First-principles data

crystal, symmetry, system, functional, remark, defect formation enthalpy ΔH_f [eV]
NbV5Mo2, I4/mmm, "neutral Nb vacancy, 32-atom cell, from the pure elements", r2SCAN, -, 2.84
NiPS, Pca21, "neutral S-on-P antisite, 24-atom cell, from the pure elements", r2SCAN, -, 0.39
InGa4PSb4, R3m, "neutral point defect P_{Sb} (site 3 of 4), relative to the pure elements, supercell of 30 atoms", PBEsol, doubtful: it relaxed to a cell whose proportions differ from the given one's by over 8%, -0.24
Rb2LiAlH6, P-3m1, "neutral Li vacancy, 60-atom cell, from the pure elements", HSE06, doubtful: it includes the strain energy of another functional's geometry, 3.48
CaPt4Ag, F-43m, "neutral point defect Ag_{Pt}, relative to the pure elements, supercell of 24 atoms", r2SCAN, -, 0.88
Ti3Ta2Nb2Ru7, Pm, "neutral point defect V_{Ti} (site 3 of 3), relative to the pure elements, supercell of 28 atoms", r2SCAN+D3(BJ)-ATM, -, 3.32
Y6C3Se2, C2/m, "neutral point defect B_{i}, relative to the pure elements, supercell of 33 atoms", r2SCAN, -, 1.14
In4N3P, P3m1, "neutral point defect V_{N} (site 2 of 3), relative to the pure elements, supercell of 32 atoms", r2SCAN, -, 1.64